formula; theory; remark; result
the gas-phase protolysis Sc(N(CH3)2)3 + HCl → Sc(N(CH3)2)2Cl + HN(CH3)2; PBE0-D3(BJ)//ωB97X-D3(BJ); the same calculation in ωB97M-V missed its lab check on transition metals' reaction enthalpies; ΔH of reaction at 298 K -129.5 kJ mol⁻¹
gas-phase reaction Al(CH3)ClF → AlClF + CH3; rev-vdW-DF2//PBE0-D3(BJ); not checked against measurements; molar reaction enthalpy at 298 K 332.8 kJ mol⁻¹